Simulation summary

rev-vdW-DF2+U gives Fe1 Mn1 O6 Sc2 [R3] a net magnetization of 0.1 μ_B/atom.
PBEsol gives Cu1 F1 I2 V1 [P2/m] (lattice fixed to that of VCuBr$_{2}$F) a net magnetization of 0.0 μ_B/atom.
PBEsol gives an atomically thin sheet of S4 Ta1 Ti1 a net magnetization of 0.1 μ_B/atom.
PBE gives FeVO4 [F222] a net magnetization of 0.0 μ_B/atom.
When unstrained Fe0.5Ni0.5 (alloy, Fm-3m) is measured, the saturation moment per atom is 1.56 μB (single crystal, 300 K, disordered, volume magnetization). PBEsol predicts that L10 NiFe [P4/mmm] (+1% uniaxial strain along [001]) has a net magnetization of 1.6 μ_B/atom.
LAK gives La3 O10 Re2 [C2/m] a net magnetization of 0.1 μ_B/atom.
LAK predicts that Au1 Mn2 Ni1 Sb2 [R3m] has a net magnetization of 1.5 μ_B/atom.
PBE predicts that Co1 In4 Lu1 [P2/m] has a net magnetization of 0.0 μ_B/atom.